DFT results

Compound; Space group; Case; Functional; Remark; Calculated energy band gap [eV]
Fe2Co7Si3; Immm, No. 71; -; r2SCAN; -; 0.00
Hf2CSi; P63/mmc; (11-20) surface, 8.1 Å film; HISS; -; 0.00
ZnInF6; R-3, No. 148; (11-20)-oriented surface, d_slab = 7.9 Å; LDA; -; 0.00
NiCu2Sn4; C2/m, No. 12; -; BEEF-vdW; -; 0.00
HfZr2Se3Te3; Cm, No. 8; atomically thin sheet, 2-layer-thick film; LDA; -; 0.00
SrCu; -; (11-20)-oriented film, roughly 8 Å in thickness, outermost Cu sites occupied by Ag; HSEsol; -; 0.00
BaMg5Pt2; Immm; (010) surface, 12.2 Å film; HSE06; -; 0.00
Cd5S4Se; I-4, No. 82; (100)-oriented surface, d_slab = 4.6 Å; r2SCAN; -; 1.82
Rb2AgRhCl6; P-3m1, No. 164; -; HSE06; -; 3.13
Re4FeSi3; I4/mcm; -; r2SCAN; -; 0.00
Fe3As; P63/mmc; (0001) surface, 4.2 Å film; PBEsol+DMFT; -; 0.00
CsBrF; I4/mmm; -; HLE17; -; 2.97
ReSeTe; F-43m, No. 216; (001)-oriented surface, d_slab = 15.3 Å; r2SCAN; -; 0.00
La3Ir; -; (100)-oriented film, roughly 11 Å in thickness, outermost La sites occupied by Y; HSE12s; -; 0.00
MnCo3Ga4; P4/mmm, No. 123; (110)-oriented surface, d_slab = 7.9 Å; HSEsol; -; 0.00
CuIn2Sn2; C2/c, No. 15; (110)-oriented surface, d_slab = 11.2 Å; r2SCAN; -; 0.00
MgGa2SiAs4; I-42m, No. 121; -; HSE06; -; 1.58
BaAg2SiSe2Te2; C2, No. 5; -; HSE06; -; 1.22
RbSr2BiO5; Immm, No. 71; -; HISS+SOC; -; 3.74
PdNiF2; R-3m, No. 166; (11-20)-oriented surface, d_slab = 7.1 Å; HSE06; doubtful; 0.66
K2NaIrH6; Fm-3m, No. 225; (110)-oriented surface, d_slab = 5.7 Å; HISS; -; 3.70
Hf5Se6Te4; Cm, No. 8; atomically thin sheet, 2-layer-thick film; HSE06+D3(BJ); -; 0.38
ScCoGe; P-62m, No. 189; (10-10)-oriented surface, d_slab = 16.5 Å; HSE06; -; 0.00
CaAg2GeS4; I222; -; GW (G0W0@HSE06); -; 1.54
MoNi2Cu; P4/mmm, No. 123; (110)-oriented surface, d_slab = 7.3 Å; HSE06; -; 0.00
Pb3S2Br2; -; (001)-oriented film, about 8 Å thick, orientation given in the ordered crystal's axes, with iodine in place of the outermost bromine; WC; -; 1.68
VW4Si3; I4/mcm, No. 140; (101)-oriented surface, d_slab = 6.4 Å; HSE06; -; 0.00
B4PAs2Sb; Cm, No. 8; (010)-oriented surface, d_slab = 8.5 Å; HSE06; -; 1.21
Zr4AuAg; P4/mmm, No. 123; -; r2SCAN; -; 0.00
ZrPo; P6_3/mmc, No. 194; (10-10)-oriented surface, d_slab = 9.8 Å; BLYP; -; 0.00
Ga2AlInAs3Sb; Cm, No. 8; -; M05-2X; -; 2.89
LuPdAl; P-62m, No. 189; (10-10)-oriented surface, d_slab = 12.4 Å; HSE06; -; 0.00